Simulation summary

compound, system, theory, remark, net unpaired spin inside the atomic Voronoi polyhedron [electrons]
diamond cubic silicon, "molybdenum interstitial (Mo(i)), charge +1, spin 1/2, about C3v symmetry, nucleus: Si with 4 Si at 2.35 to 2.46 Å and 1 Mo at 2.72 Å, 2.72 Å from the atom with the most spin, mean of 3 alike", r2SCAN on HSE06 geometries, sensitive to the k-mesh, 0.059